DFT results

Q: What does PET-OMat-S (machine-learned potential) give for Ti3HfAl2C2 (P3m1)?
A: The wavenumber of the lowest-lying optical phonon at the Brillouin zone centre (negative if imaginary) is 74.84 cm^-1.

Task: estimate the BEEF-vdW result for Mo2STe3 (P-3m1) (-3% biaxial strain in the (0001) plane) (remark: doubtful: the gap is so narrow that the bands may be crossed or inverted).
Answer: theoretical electronic band gap 0.11 eV